Computed values

YAuSi in P6$_3$mc, hexagonal, substitutional La impurity at the Y site, 1-in-8 replacement by v2-sregTM -> electronic DOS in a window of about ±0.4 eV centered on the Fermi energy 0.437 states/eV per atom
NbSe$_2$IBr in P$\bar{1}$, triclinic by MACE-MPA-0+D3(BJ) (machine-learned potential) -> bulk elastic modulus 35 GPa
Sr$_2$Ni$_3$, (110) slab, with a thickness of about 9 Å by vdW-DF2 -> electronic DOS in a window of about ±0.2 eV centered on the Fermi energy 0.909 states/eV per atom
La$_3$RuSn in P2$_1$/m, monoclinic, (010) surface, 7.2 Å thin film by GGA-PBEsol -> average nearest-neighbour interatomic distance 2.621 Å, geometric slab thickness excluding atomic radii 6.488 Å, smallest interatomic separation 2.354 Å
CrCoNi$_2$ in P4/mmm, tetragonal by r²SCAN -> net magnetic moment μ 1.0 μB/atom
antiperovskite Sr$_3$GeO in Pnma, orthorhombic, (001) surface, 3.5 Å thin film by PBEsol+D3 -> E$_{vac}$ − E$_{CBM}$ 1.2 eV
MgY$_2$Ag in P4/mmm, tetragonal, (110) surface, 10.4 Å thin film by HISS (remark: doubtful: it includes the strain energy of another functional's geometry) -> surface energy 1.1 J m-2
MnFe$_2$Al$_3$ in P4/mmm, tetragonal, (101) surface, 5.4 Å thin film by HSE -> net magnetic moment μ 1.1 μB/atom
HgZn$_2$Te$_3$ in Cm, monoclinic, neutral Hg monovacancy (site 1 of 2), calculated in a cell of 36 atoms by LDA (remark: doubtful) -> cell spin magnetic moment 0.153 μB, largest atomic spin magnetic moment 0.021 μB
Pt$_5$Ni$_4$, (001) slab, film thickness ~8 Å, {210}-oriented with respect to the parent cubic axes, Au in place of the outermost Ni by GGA-PBEsol -> net magnetic moment μ 0.3 μB/atom
Ta$_2$Pt$_3$S$_2$Se$_8$ in C2/m, monoclinic, 2D sheet, 2L by r2SCAN+D3(BJ)-ATM -> electronic DOS in a window of about ±0.2 eV centered on the Fermi energy 0.239 states/eV per atom
Mg2Sc2Au2AgZn in P-4m2, neutral Mg vacancy, 32-atom cell by r²SCAN -> electronic DOS in a window of about ±0.4 eV centered on the Fermi energy 0.528 states/eV per atom
Mo$_4$AlS$_8$ in I$\bar{4}$m2, tetragonal, (001) surface, 4.8 Å thin film by HISS (remark: doubtful: the k-points may have missed a band edge, or a crossing of bands) -> calculated electronic band gap 1.2 eV
HfTe in P4/nmm, sheet, 1 layer by LDA -> electronic DOS in a window of about ±0.2 eV centered on the Fermi energy 0.825 states/eV per atom
RuIrCuAl in P4mm, (110) surface, 10.1 Å film by HSE -> calculated electronic band gap 0.0 eV
CaC4O4 in I41/amd, (110) surface, 9.7 Å film by rVV10 -> valence band maximum below the vacuum level 6.9 eV
TiNbMo$_2$N$_4$ in P$\bar{6}$m2, hexagonal, neutral Nb antisite on the Mo site, 32-atom cell, chemical potentials of the pure elements by GGA-PBEsol -> defect formation energy -1.2 eV
Mg2NiCu3 in R-3m, neutral Mg vacancy, 24-atom cell by LDA -> electronic DOS in a window of about ±0.4 eV centered on the Fermi energy 0.417 states/eV per atom
CaPd$_4$P$_2$ in P4$_2$/mnm, tetragonal, (001) surface, 7.4 Å thin film by HISS (remark: doubtful: it includes the strain energy of another functional's geometry) -> surface energy 1.3 J m-2
Ni3GeSe4 in I-42m, neutral Ni vacancy (site 2 of 2), 32-atom cell by r²SCAN -> electronic DOS in a window of about ±0.4 eV centered on the Fermi energy 0.801 states/eV per atom
BaW$_4$O$_{12}$ in Im$\bar{3}$m, cubic, substitutional Mo impurity at the W site, 1-in-8 replacement by OFR2 (remark: doubtful: it includes the strain energy of another functional's geometry) -> substitution energy 0.5 eV
YScN2 in C2/m, neutral Sc interstitial, 32-atom cell by HSE -> calculated largest gap near E$_F$ 1.313 eV, calculated energy gap between occupied and unoccupied states 0.000 eV
Na$_3$Ca$_3$AlP$_4$ in P6$_3$mc, hexagonal, neutral native P interstitial, calculated in a cell of 44 atoms by TASK -> cell spin magnetic moment 1 μB, largest atomic spin magnetic moment 0.251 μB
ZnAl3 in P4/mmm by WC -> electronic DOS in a window of about ±0.2 eV centered on the Fermi energy 0.398 states/eV per atom
Fe$_3$B$_2$ in P4/mbm, tetragonal, (101) surface, 3.8 Å thin film by GGA-PBEsol -> net magnetic moment μ 1.2 μB/atom
SbAsP$_6$ in R3, rhombohedral by GGA-PBEsol -> transverse elastic wave velocity in the polycrystal 2.113 km/s, θ$_D$^el 256.6 K
Sc$_2$Pd$_5$Al in Pbam, orthorhombic, substitutional W impurity at the Sc site, 1-in-8 replacement by r²SCAN -> substitution energy 4.6 eV
Pd$_4$Se in P$\bar{4}$2$_1$c, tetragonal by HSE (remark: doubtful: it includes the strain energy of another functional's geometry) -> formation energy from the elements -0.3 eV atom⁻¹
BaC$_2$ (barium acetylide) in C2/c, monoclinic, (010) surface, 9.4 Å thin film by HSEsol -> valence band maximum below the vacuum level 4.8 eV
Na$_2$HgBr$_4$ in Cmmm, orthorhombic, neutral Hg monovacancy, 28-atom cell, chemical potentials of the pure elements by AM05 (remark: doubtful: it includes the strain energy of another functional's geometry) -> defect formation energy 3.1 eV
Ti$_6$CoCu$_5$ in Cmm2, orthorhombic, (010) surface, 19.4 Å thin film by optPBE-vdW -> calculated electronic band gap 0.0 eV
Hf$_4$AuSnN$_2$ in P$\bar{6}$m2, hexagonal, (11$\bar{2}$0) surface, 6.5 Å thin film by r²SCAN -> workfunction 3.7 eV